[r2SCAN meta-GGA] Na2PdH2 in I4/mmm: electrical resistivity due to phonon scattering at 300 K in the direction of highest conductivity, calculated with r²SCAN = 24.99 μΩ cm, ratio of the largest to the smallest principal resistivity calculated with r2SCAN = 13.41, phonon-limited resistivity at 77 K from the Ziman formula (r2SCAN) = 4.47 μΩ cm, r2SCAN relative temperature coefficient of the electron-phonon resistivity, d(ln ρ)/dT, at 300 K = 0.50 % per K, electron momentum relaxation time at 300 K (Drude model) = 47.0 fs, ħω_p (r²SCAN) = 1.70 eV
[r2SCAN meta-GGA] InNaO2 in Fd-3m, cubic: crystallographic density Dx = 5.75 g/cm³, E_compound − E_competing phases = 5 meV per atom, cohesive energy = 4.16 eV atom⁻¹
[r2SCAN+rVV10] CInSc2 MAX phase: mean atomic volume = 18.4 Å³ per atom
[r2SCAN meta-GGA] CaNO2Ta in Pmc2_1, orthorhombic: heat of formation = -2.67 eV atom⁻¹
[r2SCAN, of the electrons alone, at long wavelengths] Na2Zr(OH)6 in P-3: n_max − n_min = 0.068, refractive index (RI) = 1.628
[Boltzmann equation in PET-MAD (on a structure that the potential relaxed and DFT didn't)] B2HfO6Sr in R-3, rhombohedral, temperature: 300: Λ at κ_cum/κL = 0.5 (MLP-based phonon BTE, 300 K) = 17.8 nm
[r2SCAN, of the electrons alone, at long wavelengths] NaNbSe2 in P6_3/mmc, hexagonal: refractive index (RI) = 3.427, n_max − n_min = 1.367
[r2SCAN, from the optical spectrum] KO6W2 in Fm-3m, cubic: intraband plasma energy ħω_p = 4.56 eV
[r2SCAN+U] Br6Li2Mn in P-31m, trigonal: net magnetization = 0.33 Bohr magnetons per atom
[r2SCAN+rVV10] BaIn4I6 in I4/mmm: net magnetization = 0.00 Bohr magnetons per atom
[r2SCAN meta-GGA] LiNa2Sb in P6_3/mmc, hexagonal: mean atomic volume = 25.7 Å³ per atom
[r2SCAN meta-GGA] Ga9Ni7 in P-3m1, trigonal: heat of formation = -0.39 eV atom⁻¹
[r2SCAN meta-GGA] B4NbY in Pbam, orthorhombic: crystallographic density Dx = 5.65 g/cm³, E_compound − E_competing phases = 118 meV per atom, cohesive energy = 6.56 eV atom⁻¹, DOS at the Fermi level = 0.14 per eV per atom
[r2SCAN meta-GGA] AgLaNb4O12 in P2/c, monoclinic: mean atomic volume = 13.5 Å³ per atom
[r2SCAN+rVV10] BaCo2P2 in I4/mmm: photon-energy span of the hyperbolic band = 0.00 eV, chroma = 4, lightness in CIE L*a*b* colour space = 68, red–green coordinate a* = 2, b* = 4, minimum principal-axis plasma energy ħω_p,min = 2.66 eV
[HSE06 hybrid DFT] Cl4CuNbO in P4/n, tetragonal: theoretical minimum vertical gap between the valence and conduction bands = 1.76 eV
[r2SCAN meta-GGA] B2Na2O6Zr in R-3, rhombohedral: mean atomic volume = 11.2 Å³ per atom
[r2SCAN meta-GGA] GaP3SnZn in Cm, monoclinic: high-frequency dielectric constant ε∞ (r2SCAN) = 10.16
[rev-vdW-DF2] CdGa2I8 in P-3, trigonal: heat of formation = -0.43 eV atom⁻¹
[r2SCAN, for the best-conducting or the mean polarisation] Li2Sr2Hg in I4/mmm: lowest plasmon energy (best-conducting or mean polarization) = 6.79 eV
[r2SCAN meta-GGA] Cs2H6HgPd in I4/mmm, tetragonal: heat of formation = -0.20 eV atom⁻¹
[r2SCAN with independent particles and HSE06's gap, at long wavelengths] Ge3S7Se5Zn6 in P1, triclinic: Δn(ω→0) in the IPA = 0.027, zero-frequency IPA refractive index n(0) = 2.49
[r2SCAN+rVV10] AcLiSb2Te in P4/nmm, tetragonal: crystallographic density Dx = 6.96 g/cm³, E_compound − E_competing phases = 50 meV per atom, cohesive energy = 3.78 eV atom⁻¹, DOS at the Fermi level = 0.34 per eV per atom
[r2SCAN meta-GGA] IrKS2 in R-3m, rhombohedral: εs = 9.6
[r2SCAN meta-GGA] KNa2B3O6 in P1: mean atomic volume = 12.0 Å³ per atom
[r2SCAN+rVV10] TeO2 in P21/c: heat of formation = -1.08 eV atom⁻¹; vs experimental value: TeO2 (P41212): formation enthalpy = -77.1 kcal/mol (298 K)
[r2SCAN meta-GGA] Ba2FeNbO6 in P4/mmm, tetragonal: theoretical VBM–CBM gap = 0.33 eV
[r2SCAN meta-GGA] LiS2Sb in Cc, monoclinic: m*e along the lightest axis = 0.12 m_e, electron effective mass in the heaviest direction = 2.18 m_e, conduction-band density of states effective mass = 2.29 m_e, energy separation to the next conduction band at the CBM = 1.60 eV, minimum interband spacing to the next-higher band over near-edge electron states = 0.31 eV, smallest principal effective mass of holes = 0.20 m_e
[r2SCAN meta-GGA] PdPo3Te2 in P-3m1, trigonal: net magnetization = 0.00 Bohr magnetons per atom
[r2SCAN meta-GGA] O3SbTh2 in I4/mmm, tetragonal: theoretical VBM–CBM gap = 0.00 eV
[r2SCAN meta-GGA] AsPPd in Cc, monoclinic: mean atomic volume = 18.4 Å³ per atom
[r2SCAN+D4] AuIrTe4 in P2/m, monoclinic: mean atomic volume = 26.8 Å³ per atom